When the C-graphene system (single atom, defect-free sheet, no substrate) (permeation TS) is calculated with r²SCAN+rVV10 (remark: bonds of the sheet break open; changing places with one of the sheet's atoms may be far easier; changing places with one of the sheet's atoms is probably far easier), the harmonic wavenumber of the guest with the sheet held still (highest mode) is 1586 cm-1, the harmonic wavenumber of the guest with the sheet held still (2nd highest mode) is 537 cm-1 and the harmonic wavenumber of the guest with the sheet held still (3rd highest mode) is 253 cm-1.
When one Se atom on free-standing pristine monolayer 1H-WS2 (at the transition state for passing through) is calculated with r²SCAN+rVV10 (remark: bonds of the sheet break open; new bonds form within the sheet), the harmonic wavenumber of the guest with the sheet held still (highest mode) is 323 cm-1, the harmonic wavenumber of the guest with the sheet held still (2nd highest mode) is 227 cm-1 and the harmonic wavenumber of the guest with the sheet held still (3rd highest mode) is 142 cm-1.